First-principles data

Crystal	Symmetry	Method	Density [g/cm³]	Mean distance to the nearest neighbour [Å]	Lattice constant a [Å]	Lattice constant c [Å]	Mean distance from the Pt site to its 12 nearest neighbours [Å]
tetragonal Pt7W	#139	r2SCAN meta-GGA	20.93	2.747	3.956	15.71	2.797